First-principles data

r2SCAN+rVV10 predicts that a Cl atom (bonded to O of the surface) of reacted Cl2 (split into Cl (on O) and Cl (on Hf)) on clean (-111) face of HfO₂ in the monoclinic phase (coverage 0.76 per nm²) (remark: other products may be lower) has a bond length Cl-O (to the surface) of 1.68 Å and a height above the adsorbate-free surface's top heavy atom of 1.2 Å.